Co₄Mo₄Si₇ (I4/mmm), treated as non-magnetic / r2SCAN meta-GGA / volume: 12.2 Å³/atom
Mg3Ru2 (P4132) / r2SCAN meta-GGA / magnetic moment: 0.00 Bohr magnetons per atom
C₂Cs₉I₇N₂ (C2/m) / r2SCAN meta-GGA / volume: 42.2 Å³/atom
FePd₆Rh (331) (Fm3̄m) / r2SCAN meta-GGA / surface energy σ: 1.85 J/m2
InMoO (P1̄) / r2SCAN meta-GGA / ΔH_f: -1.01 eV atom⁻¹
I₃V (P4₂/m) / r²SCAN+U+rVV10 / bulk modulus K: 13 GPa
Cu₂RuTeTi₈ (C2/m) / HSE06+D3 / ΔH_f: -0.34 eV atom⁻¹
B₄Si₃ (P2/m) / r2SCAN meta-GGA / volume: 13.0 Å³/atom
Nb₂O₉V₄ (P3c1) / r2SCAN meta-GGA / modulus of rigidity (G): 85 GPa / Young's modulus: 220 GPa
ordered In₀.₅Ga₀.₅O (R3̄m) / r2SCAN meta-GGA / ρ: 7.22 g/cm3 / energy above the convex hull of competing phases: 253 meV per atom / cohesion energy: 4.17 eV atom⁻¹ / electronic DOS g(E_F): 0.10 per eV per atom
Mg₃MnN₄Sc (P2/m) / r2SCAN meta-GGA / ΔH_f: -1.06 eV atom⁻¹
ordered ScSe₀.₅S₀.₅ (R3m) / the RPA on formation and cohesion (on r²SCAN's orbitals) / cohesive energy E_coh from ACFDT-RPA: 5.16 eV atom⁻¹ / ΔE_f^RPA: -1.92 eV atom⁻¹